{"compound": "TiNb2", "space_group": "Fmmm", "system": "(001) surface", "method": "r2SCAN+rVV10", "E_surf [J/m^2]": 2.33}
{"compound": "tetragonal CeMgSbN", "space_group": "P4/nmm", "system": "(103) surface", "method": "r2SCAN", "remark": "may be polar", "E_surf [J/m^2]": 0.68}
{"compound": "trigonal intermetallic RbAuZn", "space_group": "P-3m1", "system": "(0001) surface", "method": "LDA", "E_surf [J/m^2]": 0.13}
{"compound": "monoclinic K5CuO2(O2)", "space_group": "Cc", "system": "(001) surface", "method": "r2SCAN+U", "remark": "may be polar", "E_surf [J/m^2]": 0.37}
{"compound": "tetragonal Zr2TiGeO8", "space_group": "I-4", "system": "(100) surface", "method": "r2SCAN+rVV10", "E_surf [J/m^2]": 1.69}
{"compound": "monoclinic thallium lanthanum sulfide Tl3LaS3", "space_group": "P2_1/m", "system": "(101) surface", "method": "r2SCAN+rVV10", "E_surf [J/m^2]": 0.24}
{"compound": "rhombohedral iridium aluminum silicide IrAlSi6", "space_group": "R-3", "system": "(02-21) surface", "method": "r2SCAN", "E_surf [J/m^2]": 1.24}
{"compound": "monoclinic Cs5Ta2Nb3O10F10", "space_group": "Pc", "system": "(010) surface", "method": "r2SCAN", "E_surf [J/m^2]": 0.32}
{"compound": "orthorhombic Lu3As2Se", "space_group": "Immm", "system": "(105) surface", "method": "r2SCAN", "E_surf [J/m^2]": 0.92}
{"compound": "ZnBeTeSe", "space_group": "R3m", "system": "(11-20) surface", "method": "r2SCAN+rVV10", "E_surf [J/m^2]": 0.55}
{"compound": "hexagonal TmGeO", "space_group": "P6_3mc", "system": "(10-10) surface", "method": "r2SCAN", "E_surf [J/m^2]": 1.03}
{"compound": "monoclinic hafnium zirconium nitride Hf5Zr2N2", "space_group": "C2/m", "system": "(10-1) surface", "method": "r2SCAN", "E_surf [J/m^2]": 1.86}
{"compound": "monoclinic TeSe2", "space_group": "P2/c", "system": "(001) surface", "method": "r2SCAN", "E_surf [J/m^2]": 0.05}
{"compound": "monoclinic CsRbSiO3", "space_group": "C2/m", "system": "(11-1) surface", "method": "r2SCAN", "E_surf [J/m^2]": 0.22}
{"compound": "tetragonal ytterbium tungsten carbide YbW4C4", "space_group": "I4/m", "system": "(101) surface", "method": "r2SCAN", "E_surf [J/m^2]": 2.33}
{"compound": "monoclinic actinium oxide", "space_group": "C2/m", "system": "(11-2) surface", "method": "PBEsol", "E_surf [J/m^2]": 0.72}
{"compound": "monoclinic manganese aluminum carbide MnAl6C5", "space_group": "P2/c", "system": "(100) surface", "method": "r2SCAN", "E_surf [J/m^2]": 1.01}
{"compound": "monoclinic ordered Cs2Te1.5S1.5", "space_group": "P2_1", "system": "(010) surface", "method": "r2SCAN+rVV10", "remark": "may be polar", "E_surf [J/m^2]": 0.31}
{"compound": "tetragonal Sn4GeSbI", "space_group": "I-4m2", "system": "(110) surface", "method": "r2SCAN", "remark": "perhaps lowered by a distortion", "E_surf [J/m^2]": 0.30}
{"compound": "cubic Cu3Sn2Si3P6", "space_group": "I-43m", "system": "(100) surface", "method": "PBEsol", "remark": "may be polar", "E_surf [J/m^2]": 0.91}
{"compound": "monoclinic intermetallic Cs3Ag", "space_group": "P2_1/m", "system": "(001) surface", "method": "r2SCAN", "E_surf [J/m^2]": 0.08}
{"compound": "orthorhombic disilicon dinitride oxide", "space_group": "Pbcn", "system": "(120) surface", "method": "r2SCAN", "E_surf [J/m^2]": 2.18}
{"compound": "monoclinic Ag4SbPS6", "space_group": "Cm", "system": "(021) surface", "method": "r2SCAN", "E_surf [J/m^2]": 0.26}
{"compound": "cubic PtSbP", "space_group": "P2_13", "system": "(210) surface", "method": "r2SCAN", "E_surf [J/m^2]": 1.35}